crystal; symmetry; method; remark; enthalpy of mixing ΔH_mix from the Fmmm end members Cs₂Pt₃Se₄ and Cs₂Pd₃Se₄ [meV per atom]
Cs2Pd2PtSe4; Fmmm; DFT-LDA; doubtful: it includes the strain energy of another functional's geometry; -2.734